Relaxed structures from a DFT study of these cases:
- cleavage on the (001) plane of Ni2Si (Pnma); Co2Si-type structure, axes b < a < c
- the (001) surface of Ni2Si (Pnma); Co2Si-type structure, axes b < a < c, cut between atomic planes 0.63 Å apart, with Ni outermost on both sides

They can include metastable forms, forms that only their symmetry keeps from distorting, and reference structures, such as a clean host or a free molecule. Many lattices were held, and may come from another functional. Learned potentials proposed many of the starting structures, and made any amorphous part.

A slab (24 Ni and 12 Si atoms), relaxed in r2SCAN with the first 10 atoms held:
36
Lattice="3.6961 0 0 0 4.9344 0 0 0 32.7" pbc="T T F"
Si 2.772 3.504 13.638
Ni 0.924 2.256 14.272
Ni 0.924 4.723 14.898
Si 2.772 1.037 15.533
Ni 2.772 3.307 15.918
Ni 0.924 1.627 16.755
Si 0.924 3.898 17.139
Ni 2.772 0.211 17.774
Ni 2.772 2.679 18.4
Si 0.924 1.431 19.035
Ni 2.772 0.802 6.396
Si 2.772 3.403 6.618
Ni 0.924 2.189 7.312
Ni 0.924 4.618 7.704
Si 2.772 0.962 8.563
Ni 2.772 3.306 8.927
Ni 0.924 1.622 9.739
Si 0.924 3.917 10.109
Ni 2.772 0.204 10.78
Ni 2.772 2.674 11.399
Si 0.924 1.427 12.027
Ni 0.924 4.086 12.409
Ni 2.772 0.842 13.253
Ni 0.924 4.093 19.42
Ni 2.772 0.848 20.264
Si 2.772 3.507 20.645
Ni 0.924 2.261 21.273
Ni 0.924 4.731 21.892
Si 2.772 1.018 22.564
Ni 2.772 3.313 22.933
Ni 0.924 1.628 23.745
Si 0.924 3.973 24.11
Ni 2.772 0.317 24.968
Ni 2.772 2.745 25.36
Si 0.924 1.531 26.054
Ni 0.924 4.132 26.277

A slab (24 Ni and 12 Si atoms), relaxed in r2SCAN with the first 9 atoms held:
36
Lattice="3.6961 0 0 0 4.9344 0 0 0 32.9" pbc="T T F"
Ni 2.772 2.679 13.879
Si 0.924 1.431 14.514
Ni 0.924 4.094 14.898
Ni 2.772 0.84 15.736
Si 2.772 3.504 16.12
Ni 0.924 2.256 16.755
Ni 0.924 4.723 17.381
Si 2.772 1.037 18.016
Ni 2.772 3.307 18.4
Ni 2.772 0.181 6.53
Ni 2.772 2.707 6.979
Si 0.924 1.416 7.274
Ni 0.924 4.107 7.855
Ni 2.772 0.851 8.781
Si 2.772 3.504 9.091
Ni 0.924 2.241 9.756
Ni 0.924 4.699 10.353
Si 2.772 1.037 11.016
Ni 2.772 3.313 11.389
Ni 0.924 1.622 12.233
Si 0.924 3.901 12.606
Ni 2.772 0.207 13.261
Ni 0.924 1.617 19.249
Si 0.924 3.893 19.619
Ni 2.772 0.203 20.267
Ni 2.772 2.663 20.878
Si 0.924 1.416 21.534
Ni 0.924 4.078 21.896
Ni 2.772 0.842 22.771
Si 2.772 3.487 23.138
Ni 0.924 2.237 23.763
Ni 0.924 4.688 24.354
Si 2.772 0.925 25.1
Ni 2.772 3.215 25.437
Ni 0.924 1.578 26.203
Si 0.924 4.01 26.541

A slab (24 Ni and 12 Si atoms), relaxed in r2SCAN with the first 10 atoms held:
36
Lattice="3.6961 0 0 0 4.9344 0 0 0 32.9" pbc="T T F"
Si 0.925 1.431 13.888
Ni 0.925 4.094 14.273
Ni 2.773 0.84 15.11
Si 2.773 3.504 15.494
Ni 0.925 2.256 16.129
Ni 0.925 4.723 16.755
Si 2.773 1.037 17.39
Ni 2.773 3.307 17.774
Ni 0.925 1.627 18.612
Si 0.925 3.898 18.996
Ni 2.773 2.714 6.411
Si 0.925 1.513 6.847
Ni 0.925 4.152 7.27
Ni 2.773 0.802 8.059
Si 2.773 3.508 8.487
Ni 0.925 2.227 9.155
Ni 0.925 4.706 9.746
Si 2.773 1.036 10.362
Ni 2.773 3.306 10.766
Ni 0.925 1.618 11.611
Si 0.925 3.893 11.989
Ni 2.773 0.205 12.629
Ni 2.773 2.68 13.256
Ni 2.773 0.213 19.629
Ni 2.773 2.672 20.255
Si 0.925 1.426 20.895
Ni 0.925 4.085 21.273
Ni 2.773 0.839 22.119
Si 2.773 3.503 22.522
Ni 0.925 2.239 23.138
Ni 0.925 4.695 23.729
Si 2.773 1.041 24.397
Ni 2.773 3.269 24.826
Ni 0.925 1.685 25.614
Si 0.925 3.98 26.037
Ni 2.773 0.247 26.474
